Simulation summary

r2SCAN predicts that the hexagonal Laves phase HoOs2(11-22) surface has a surface energy of 2.42 J m-2.
r2SCAN+rVV10 predicts that the Cd2HgMg2Se5(001) surface (I-4m2) (remark: may be polar) has a surface energy of 1.40 J m-2.
r2SCAN gives the (10-12) surface of InHf3N2 (P63/mmc) a surface energy of 1.72 J m-2.
r2SCAN gives the FeS5Sm2Sr(101) surface (I4/mcm) a surface energy of 0.65 J m-2.
r2SCAN+rVV10 gives the In2Se3(0001) surface (P-3m1) a surface energy of 0.13 J m-2.
r2SCAN predicts that the GaTa(110) surface (P4/mmm) has a surface energy of 1.79 J m-2.
r2SCAN gives the Cs8F48H8Hg7Ni(111) surface (Cm) (spin polarization neglected) a surface energy of 0.19 J m-2.
PBEsol predicts that the CaCuIn2(130) surface (Cmcm) has a surface energy of 0.83 J m-2.
r2SCAN gives the (111) surface of LiWRu2 (Fm-3m) a surface energy of 2.55 J m-2.
r2SCAN predicts that the (110) surface of Gd3ScO6 (Ia-3) has a surface energy of 1.19 J m-2.
r2SCAN+rVV10 predicts that the C2MoTi(10-14) surface (R-3m) has a surface energy of 1.76 J m-2.
r2SCAN+rVV10 predicts that the BaNNbO2(211) surface (P4/mmm) (remark: perhaps lowered by a distortion) has a surface energy of 1.24 J m-2.